First-principles data

DFT-r2SCAN gives a regular Si atom (as a self-trapping site) near the interface of amorphous SiO2 on amorphous InGaZnO4 (0.1 Å from interface 2 in a-InGaZnO$_{4}$, coordinated by 4 O) (remark: one site in one model; shallow levels aren't counted) a q for E$_{VBM}$ ≤ E$_{F}$ ≤ E$_{CBM}$ in a-InGaZnO$_{4}$ of 0.00 e.